Computed values

Q: What does DFT-r2SCAN give for Cu$_2$AgBr$_4$ (space group P$\bar{4}$2m, no. 111)?
A: The volume is 27.0 A^3/atom.

Q: What does PET-OMat-S (machine-learned potential) give for CrVB$_2$ (space group C2/m, no. 12) (m/n superlattice, m = 2, n = 2)?
A: The bulk modulus K is 266 GPa.

Experimentally, MoO3 (Pnma) has an optical gap of 3.05 eV (direct edge, optical spectra).
Task: estimate the DFT-r2SCAN result for molybdenum trioxide (MoO$_3$) (space group P6$_3$, no. 173).
Answer: calculated VBM–CBM gap 2.59 eV

Task: estimate the HSE12 result for a sheet of PbAt2 (two layers, parallel, At over Pb).
Answer: valence band maximum below the vacuum level 6.42 eV

Task: estimate the DFT-r2SCAN result for Ti2AgAu (space group Pmm2) (1 + 1 superlattice).
Answer: electronic DOS in a window of about ±0.4 eV centered on the Fermi energy 0.752 states/eV per atom, spin polarization P close to the Fermi level 14.37 % and largest local magnetic moment (spin contribution) 1.080 μ_B

Q: What does DFT-PBEsol give for ordered Mo$_{0.5}$W$_{0.5}$V$_4$ (space group P4/n, no. 85) (m/n superlattice, m = 2, n = 2)?
A: The electronic DOS in a window of about ±0.4 eV centered on the Fermi energy is 1.351 states/eV per atom.

Experimentally, SnS2 (berndtite, P-3m1) has a bulk modulus of 29 GPa (single crystal, isothermal, linear P-V fit to 5 GPa, static compression).
Task: estimate the DFT-r2SCAN result for tin disulfide (SnS$_2$) (space group I$\bar{4}$2d, no. 122).
Answer: bulk modulus K 15 GPa

Q: What does DFT-r2SCAN give for AuAg (space group P4/mmm, no. 123) (m/n superlattice, m = 3, n = 3)?
A: The electronic DOS in a window of about ±0.4 eV centered on the Fermi energy is 0.271 states/eV per atom.